Calculated properties

monoclinic HfO2 (space group P21/c), Sn on Hf's site next to a vacancy of O by DFT-HSE06 → association energy for ($\mathrm{Sn_{Hf}}$-$\mathrm{V_{O}}$)$^{+2}$ formed from $\mathrm{Sn_{Hf}}^{0}$ + $\mathrm{V_{O}}^{+2}$ (> 0 is attractive) 0.38 eV, association energy for ($\mathrm{Sn_{Hf}}$-$\mathrm{V_{O}}$)$^{0}$ formed from $\mathrm{Sn_{Hf}}^{0}$ + $\mathrm{V_{O}}^{0}$ (> 0 is attractive) 1.99 eV, association energy for ($\mathrm{Sn_{Hf}}$-$\mathrm{V_{O}}$)$^{-1}$ formed from $\mathrm{Sn_{Hf}}^{-1}$ + $\mathrm{V_{O}}^{0}$ (> 0 is attractive) 2.09 eV, association energy for ($\mathrm{Sn_{Hf}}$-$\mathrm{V_{O}}$)$^{-2}$ formed from $\mathrm{Sn_{Hf}}^{-2}$ + $\mathrm{V_{O}}^{0}$ (> 0 is attractive) 1.33 eV